Calculated properties

Within r²SCAN+rVV10//rev-vdW-DF2, Sc(CH3)Br2* → ScBr2* + CH3* on Al/Sc-terminated Al3Sc(111) (remark: this method puts whole depositions too far uphill) is found to have a reaction energy E_rxn, non-interacting separate adsorbates of 0.10 eV.
gaseous RhO(OH)⁻ (quartet, anion of: hydroxooxorhodium) was studied in ωB97X-D3(BJ), where its Rh partial atomic charge (Hirshfeld) equals 0.06 e, its Hirshfeld charge q of the O atom bonded only to the central Rh equals -0.58 e, its Hirshfeld charge on the hydroxyl group equals -0.49 e, its Hirshfeld spin population on the Rh atom equals 2.15, its Hirshfeld spin population on the terminal O atom bonded to the central Rh equals 0.73 and its Hirshfeld spin density on the hydroxide ligand equals 0.12.